Calculated properties

| formula | space group | experimental value | theory | cell parameter a [Å] | length of lattice vector c [Å] |
|---|---|---|---|---|---|
| trigonal (NH$_4$)$_6$Sb$_4$(SO$_4$)$_3$F$_{12}$ | P3, No. 143 | a = 16.993, c = 7.514 Å (trigonal, single crystal, 153 K, X-ray diffraction) | r2SCAN+D4 | 16.861 | 7.467 |